SrAu₂Si₂ (I4/mmm), P at infinite dilution
functional: r2SCAN
remark: it replaces Si
heat of solution at saturation: 0.58 eV
change of volume: 3.5 Å³ per solute atom

vasilite (Pd₁₆S₇), W at infinite dilution
functional: r2SCAN
remark: it replaces Pd
heat of solution at saturation: 1.32 eV
change of volume: 1.4 Å³ per solute atom

β-Mn-type Mo₃Co₂N, Ge at infinite dilution
functional: r2SCAN
remark: it replaces Co
heat of solution at saturation: -0.11 eV
change of volume: 1.3 Å³ per solute atom

Co₂B (dicobalt boride) (I4/mcm), dilute Mg_Co defect
functional: r2SCAN
heat of solution at saturation: 0.91 eV
change of volume: 4.2 Å³ per solute atom

ScPd₂Ga (Fm3̄m), Nb at infinite dilution
functional: r2SCAN
remark: it replaces Sc
heat of solution at saturation: 0.81 eV
change of volume: -1.1 Å³ per solute atom

V₅Se₄ (C2/m), Cu at infinite dilution
functional: r2SCAN
remark: it replaces V
heat of solution at saturation: 1.08 eV
change of volume: -0.7 Å³ per solute atom

D024 ZrPd₃, Al at infinite dilution
functional: r2SCAN
remark: it replaces Zr
heat of solution at saturation: -0.15 eV
change of volume: -6.0 Å³ per solute atom

Pu2C3-type diyttrium tricarbide, dilute Zr_Y defect
functional: r2SCAN
heat of solution at saturation: 1.06 eV
change of volume: -5.8 Å³ per solute atom

LaAsS (Pnma), dilute P solute
functional: r2SCAN
remark: it replaces As
heat of solution at saturation: 0.19 eV
change of volume: -2.2 Å³ per solute atom

Co₂Ta₉S₆ (P6̄2m), dilute N_S defect
functional: r2SCAN
heat of solution at saturation: 1.17 eV
change of volume: -8.9 Å³ per solute atom

CoSn (P6/mmm), In at infinite dilution
functional: r2SCAN
remark: it replaces Sn
heat of solution at saturation: -0.23 eV
change of volume: 1.0 Å³ per solute atom

Co₂Al₉ (P2₁/c), Pd at infinite dilution
functional: r2SCAN
remark: it replaces Co
heat of solution at saturation: 0.10 eV
change of volume: 7.6 Å³ per solute atom

IrSn₄ (P3₁21), Al at infinite dilution
functional: r2SCAN
remark: it replaces Sn
heat of solution at saturation: 0.80 eV
change of volume: -5.9 Å³ per solute atom

D023-ZrGa₃ (I4/mmm), Al at infinite dilution
functional: r2SCAN
remark: it replaces Ga
heat of solution at saturation: 0.01 eV
change of volume: -0.4 Å³ per solute atom

Co₂Ge (dicobalt germanide) (Pnma), P at infinite dilution
functional: r2SCAN
remark: it replaces Ge
heat of solution at saturation: 0.21 eV
change of volume: -3.2 Å³ per solute atom

Hf2PdSb3 (P-4m2), dilute Te solute
functional: r2SCAN
remark: it replaces Pd
heat of solution at saturation: -0.07 eV
change of volume: 10.7 Å³ per solute atom